{"formula": "AlP (F-43m) at a substitutional Ge doping level of 3.8×10²⁰ cm⁻³ (Al-site dopant fraction x = 1.56%)", "case": "neutral dopants arranged periodically, fixed undoped r2SCAN cell, without spin-orbit interaction", "xc": "LAK on r2SCAN geometries", "remark": "not checked against measurements; dopant states pin the Fermi level, so the carrier count is an estimate", "share of the conduction band edge on Ge [%]": 2.2, "spin splitting of the conduction band edge (minority minus majority) [eV]": 0.007}